orthorhombic CoCl₂·H₂O in Pna2₁ by r²SCAN+U+rVV10 → field gradient Vzz (Co) -8.38 ×10²¹ V/m², field gradient's asymmetry (Co) 0.69, quadrupole coupling size (Co) 85.1 MHz, highest NQR line (Co) 17.3 MHz, field gradient Vzz (O) -15.9 ×10²¹ V/m², field gradient's asymmetry (O) 0.57
rhombohedral intermetallic Sc₄Ir₂Al in R3̄m by r2SCAN → field gradient Vzz (Al) -0.69 ×10²¹ V/m², field gradient's asymmetry (Al) 0.00, quadrupole coupling size (Al) 2.45 MHz, highest NQR line (Al) 0.734 MHz